formula & system & theory & restoring force F acting on the recoiling Al atom at 41.78 fs [eV/Å] & restoring force F acting on the recoiling Al atom at 48.82 fs [eV/Å] & restoring force F acting on the recoiling Al atom at 58.16 fs [eV/Å] & restoring force F acting on the recoiling Al atom at 68.61 fs [eV/Å] & restoring force F acting on the recoiling Al atom at 80 fs [eV/Å] \\
\hline
AlN(0001) with θ(F) = 3/4 ML, 1 ML being one per top Al & recoil ejection of Al from the surface, kick along the outward normal to Al, 3 Al-N and 2 Al-F bonds to the surface, 1.69 Å below the highest atom, 1.00 nm² cell at 0 K, one trajectory at 18.23 eV recoil & r²SCAN molecular dynamics & 2.38 & 2.34 & 1.95 & 1.14 & 0.40 \\